First-principles data

Formula	Symmetry	System	Theory	Result
(111)-oriented Gd4Ni3C5 surface	No. 12	-	r2SCAN meta-GGA	specific surface energy 1.33 J m-2
Na2CuP	No. 63	-	r2SCAN+rVV10	density ρ 3.05 g/cm3; formation energy with respect to competing phases -39 meV/atom; energy of cohesion 2.94 eV/atom
M'-YTaO4	P2/c	Zr on Ta's site	the study of a defect (r2SCAN, against HSE06's band edges, with one trapped carrier's self-interaction removed)	E_f(defect) at EF = (EV + EC)/2 for the most favorable chemical potentials -0.16 eV
MnCo4Ge6	I-42m	-	r2SCAN meta-GGA	shear elastic modulus 72 GPa; Young's modulus 187 GPa
SrRh3P2	No. 12	-	r2SCAN meta-GGA	bulk modulus 154 GPa
(0001)-oriented ScHf surface	No. 187	-	r2SCAN meta-GGA	specific surface energy 1.62 J m-2
BaCa2Br6	P-31m	-	G0W0 from r2SCAN	quasi-particle gap from single-shot GW 7.43 eV
CaGdO2	No. 166	-	BEEF-vdW	density ρ 6.47 g/cm3; formation energy with respect to competing phases 107 meV/atom; electronic density of states at the Fermi level N(EF) 0.50 per eV per atom